- chalcopyrite ZnGeP₂, As_Zn center, 1 in 8: r2SCAN substitution energy E_sub 3.5 eV
- AgAl₆ (R3̄m), Cd_Ag center, 1 in 4: PBEsol substitution energy E_sub 0.5 eV
- Nb₂CSb (R3̄m), Sn_Sb center, 1 in 13: PET-MAD-S 1.6 (machine-learned potential) substitution energy E_sub 0.0 eV
- BaPd₅ (P6/mmm), Au_Pd center (8-fold site), 1 in 30: PBEsol substitution energy E_sub -0.4 eV
- tetragonal ADA (H₆AsNO₄), W_As center, 1 in 4: r2SCAN (remark: doubtful: the cell's symmetry or starting geometry may have kept it from a lower structure) substitution energy E_sub -1.5 eV
- ordered Sn₀.₂₅Si₀.₂₅Ge₀.₅ (Pmc2₁), Al_Sn center (site 2 of 2), 1 in 8: r2SCAN (remark: doubtful) substitution energy E_sub -0.2 eV
- Ru₂Al₃ (I4/mmm), W_Ru center, 1 in 10: r2SCAN substitution energy E_sub 2.4 eV
- In₂S₃ (R3̄c), Ti_In center, 1 in 16: GAM (remark: doubtful: it includes the strain energy of another functional's geometry) substitution energy E_sub -0.9 eV
- Zr2AuZn (I4/mmm), In substituting for Zn, 1 in 8: PBEsol substitution energy E_sub -0.2 eV
- BaScP₂O₈ (P3̄m1), Si_P center, 1 in 6: r²SCAN+SOC (remark: doubtful: it includes the strain energy of another functional's geometry) substitution energy E_sub 2.0 eV
- VH₄O₂Cl₂ (C2/m), Br_Cl center, 1 in 10: PBEsol (remark: not the ground state) substitution energy E_sub 0.4 eV
- KInH (R3̄m), Na_K center, 1 in 8: LDA (remark: doubtful: it includes the strain energy of another functional's geometry) substitution energy E_sub 0.5 eV
- Ti₂Rh₂CoCuAl₂ (P4̄m2), Ge_Al center, 1 in 8: PBEsol substitution energy E_sub 0.6 eV
- Pt2Ge (P31m), Sb substituting for Pt (10-fold site), 1 in 18: HSE06 substitution energy E_sub 2.2 eV
- brownmillerite Ca₂Al₂O₅, Be_Al center (4-fold site), 1 in 8: PET-OMat-S (machine-learned potential) substitution energy E_sub 2.6 eV
- ordered In₀.₇₅Al₀.₂₅N (P3m1), Pb_In center (site 1 of 6), 1 in 18: r2SCAN substitution energy E_sub 2.2 eV
- ordered Sc₀.₂₅In₀.₅Al₀.₂₅N (R3m), Ge_Al center, 1 in 4: MACE-MPA-0 (machine-learned potential) substitution energy E_sub 3.3 eV
- PtCu (Pmc2₁), Au_Pt center (next to 9 Cu and 3 Pt), 1 in 12: PBEsol substitution energy E_sub 0.1 eV
- ε-InSe (P-6m2), Zn substituting for In (site 2 of 2), 1 in 16: LDA (remark: doubtful: it includes the strain energy of another functional's geometry) substitution energy E_sub 0.7 eV
- Ca₂Ni₃As₄ (P4mm), Pb_As center (5-fold site), 1 in 16: LDA (remark: doubtful: it includes the strain energy of another functional's geometry) substitution energy E_sub 1.5 eV
- Ti₂MnSe₆ (C2/m), In_Ti center, 1 in 6: LDA (remark: doubtful: it includes the strain energy of another functional's geometry) substitution energy E_sub 3.1 eV
- Zr₅Si₃N (P6₃/mcm), Sb_Si center, 1 in 12: r²SCAN+SOC (remark: doubtful: it includes the strain energy of another functional's geometry) substitution energy E_sub 0.4 eV
- ordered Hg₀.₅Zn₀.₅S₀.₅Te₀.₅ (P6₃mc), As_Te center, 1 in 8: LDA (remark: doubtful: it includes the strain energy of another functional's geometry) substitution energy E_sub 1.0 eV
- gray tin (Sn), Pt_Sn center, 1 in 32: r2SCAN (remark: doubtful) substitution energy E_sub 0.5 eV
- Cu (Fm3̄m), Cd_Cu center, 1 in 27: PBEsol (remark: doubtful) substitution energy E_sub 0.4 eV
- ZrTa2N (P4/nmm), C substituting for N, 1 in 8: PBEsol substitution energy E_sub 1.7 eV
- Co₂Al₅ (P6₃/mmc), Sn_Co center (12-fold site), 1 in 8: MACE-MPA-0 (machine-learned potential) substitution energy E_sub 3.3 eV
- RuPt (P4/nmm), Ni_Pt center, 1 in 16: HSE06 substitution energy E_sub 0.5 eV
- Ta₂FeB₂ (P4/mbm), Ga_B center, 1 in 12: HSE06 substitution energy E_sub 2.8 eV
- h-YInO₃, Ru_In center, 1 in 6: PBEsol substitution energy E_sub 3.8 eV
- Ca6As3O2 (Fmmm), P substituting for As (8-fold site), 1 in 9: r2SCAN substitution energy E_sub 0.1 eV
- Ga₂Se₂Te (I4₁md), Sn_Te center, 1 in 8: r2SCAN substitution energy E_sub 1.8 eV